Crystal; Space group; System; Theory; Result
defect stannite zinc gallium sulfide(101); -; 9.3 Å slab; DFT (r2SCAN); "⟨dNN⟩ 2.221 Å; slab thickness between the outermost nuclei 8.475 Å"
TlSe-type thallium indium sulfide(100); -; 11.6 Å slab; DFT (r2SCAN); "⟨dNN⟩ 2.695 Å; slab thickness between the outermost nuclei 10.33 Å; minimum distance between any two atoms 2.468 Å"
BiPd; P63/mmc; (11-20) surface, 6.5 Å film; DFT (PBE); "⟨dNN⟩ 2.803 Å; slab thickness between the outermost nuclei 4.265 Å; minimum distance between any two atoms 2.768 Å"
Cd5SSe4; Imm2; (100) surface, 8.7 Å film; DFT (r2SCAN); "⟨dNN⟩ 2.562 Å; slab thickness between the outermost nuclei 6.930 Å; minimum distance between any two atoms 2.477 Å"
WTiGe₂Si₂(110); F222; 8.2 Å slab; DFT (PBEsol); "⟨dNN⟩ 2.525 Å; slab thickness between the outermost nuclei 7.852 Å; minimum distance between any two atoms 2.477 Å"
C54 titanium disilicide(001); -; 6.4 Å slab; DFT (PBEsol); "⟨dNN⟩ 2.529 Å; slab thickness between the outermost nuclei 4.301 Å; minimum distance between any two atoms 2.511 Å"
AlInPAs(112̄0); R3m; 10.2 Å slab; DFT (PBEsol); "⟨dNN⟩ 2.430 Å; slab thickness between the outermost nuclei 9.079 Å; minimum distance between any two atoms 2.327 Å"
AlGaO₃; R3m; ultrathin sheet, 1L; PBE+D3(BJ); "⟨dNN⟩ 1.832 Å; z_max − z_min of the atomic positions 4.452 Å; lattice parameter a 2.988 Å"
TiSiC₂(112̄0); P3m1; 6.5 Å slab; DFT (PBE); "⟨dNN⟩ 1.873 Å; slab thickness between the outermost nuclei 5.091 Å; minimum distance between any two atoms 1.797 Å"
PtHfSi(001); Pnma; 3.8 Å slab; DFT (PBE); "⟨dNN⟩ 2.492 Å; slab thickness between the outermost nuclei 2.259 Å; minimum distance between any two atoms 2.369 Å"
CaF2-type nickel disilicide(110); -; 9.5 Å slab; DFT (PBEsol); "⟨dNN⟩ 2.302 Å; slab thickness between the outermost nuclei 7.697 Å; minimum distance between any two atoms 2.262 Å"
CdPd₂La₂(101); P4/mbm; 3.5 Å slab; DFT (PBEsol); "⟨dNN⟩ 2.738 Å; slab thickness between the outermost nuclei 3.054 Å; minimum distance between any two atoms 2.624 Å"
Bi₂SSeTe; R3m; ultrathin sheet, 2-layer; PBE+D3(BJ); "⟨dNN⟩ 2.940 Å; z_max − z_min of the atomic positions 16.57 Å; avg. interlayer spacing 9.625 Å"
Li4Cu2AgAl; R-3m; (11-20) surface, 8.5 Å film; DFT (PBEsol); "⟨dNN⟩ 2.550 Å; slab thickness between the outermost nuclei 8.134 Å; minimum distance between any two atoms 2.452 Å"
Al₃PtIr(112̄0); P3m1; 6.3 Å slab; DFT (PBE); "⟨dNN⟩ 2.504 Å; slab thickness between the outermost nuclei 4.228 Å; minimum distance between any two atoms 2.458 Å"
HfTe₂ (hafnium(IV) telluride); P3̄m1; ultrathin sheet, 2-layer; PBE+D3(BJ); "⟨dNN⟩ 2.876 Å; z_max − z_min of the atomic positions 10.22 Å; avg. interlayer spacing 6.621 Å"
Al₆NbHf(010); C2/m; 7.8 Å slab; DFT (PBE); "⟨dNN⟩ 2.691 Å; slab thickness between the outermost nuclei 6.028 Å; minimum distance between any two atoms 2.650 Å"
FeSi-type osmium monosilicide(001); -; 9.5 Å slab; DFT (PBEsol); "⟨dNN⟩ 2.370 Å; slab thickness between the outermost nuclei 8.264 Å; minimum distance between any two atoms 2.289 Å"
WTaSi4; Cmmm; (100) surface, 6.9 Å film; DFT (PBE); "⟨dNN⟩ 2.581 Å; slab thickness between the outermost nuclei 4.806 Å; minimum distance between any two atoms 2.502 Å"
Mg₂BaN₂; -; (110)-oriented film, film thickness ~11 Å, plane indexed on the ordered lattice, Sr replacing the outermost Ba atoms; DFT (PBE); "⟨dNN⟩ 2.169 Å; z_max − z_min of the atomic positions 8.798 Å; distance from a substituted site to the nearest host atom in the film 2.629 Å"
InSb (indium monoantimonide); Pmmn; (010) face, 6.1 Å slab; DFT (PBE); "⟨dNN⟩ 2.978 Å; slab thickness between the outermost nuclei 3.808 Å; minimum distance between any two atoms 2.978 Å"
Zr2Ni2In; P4/mbm; (100) surface, 7.1 Å film; DFT (PBEsol); "⟨dNN⟩ 2.550 Å; slab thickness between the outermost nuclei 5.568 Å; minimum distance between any two atoms 2.446 Å"
Al₅Zn₂(100); C2/m; 4.7 Å slab; DFT (PBE); "⟨dNN⟩ 2.706 Å; slab thickness between the outermost nuclei 3.527 Å; minimum distance between any two atoms 2.666 Å"
LaSn2; Cmmm; (100) surface, 6.8 Å film; DFT (PBEsol); "⟨dNN⟩ 3.213 Å; slab thickness between the outermost nuclei 4.895 Å; minimum distance between any two atoms 3.167 Å"
K; Im-3m; (111) surface, 10.5 Å film; DFT (PBEsol); "⟨dNN⟩ 4.413 Å; slab thickness between the outermost nuclei 9.029 Å; minimum distance between any two atoms 4.337 Å"
Nb₂CN(100); Imm2; 6.0 Å slab; DFT (r2SCAN); "⟨dNN⟩ 2.107 Å; slab thickness between the outermost nuclei 4.263 Å; minimum distance between any two atoms 2.015 Å"
GeAlAsSe; P4/mmm; (110) surface, 10.9 Å film; DFT (PBE); "⟨dNN⟩ 2.594 Å; slab thickness between the outermost nuclei 8.389 Å; minimum distance between any two atoms 2.554 Å"
TiMoN2; P-6m2; (11-20) surface, 8.6 Å film; DFT-LDA; "⟨dNN⟩ 2.030 Å; slab thickness between the outermost nuclei 7.120 Å; minimum distance between any two atoms 1.925 Å"
Sn₄P₃ (tetratin triphosphide); R3̄m; (101̄1) face, 6.9 Å slab; DFT (PBE); "⟨dNN⟩ 2.669 Å; slab thickness between the outermost nuclei 5.639 Å; minimum distance between any two atoms 2.603 Å"
TiWO₄(100); Pmn2₁; 7.1 Å slab; DFT (r2SCAN); "⟨dNN⟩ 1.881 Å; slab thickness between the outermost nuclei 5.818 Å; minimum distance between any two atoms 1.830 Å"
GaZnNi₂(110); P4/mmm; 10.1 Å slab; DFT (PBEsol); "⟨dNN⟩ 2.432 Å; slab thickness between the outermost nuclei 8.508 Å; minimum distance between any two atoms 2.363 Å"
NiRe₃; -; (0001)-oriented film, thickness of about 9 Å, with substitution of the outermost Ni by Pt; DFT (PBE); "⟨dNN⟩ 2.610 Å; z_max − z_min of the atomic positions 6.773 Å; distance from a substituted site to the nearest host atom in the film 2.709 Å"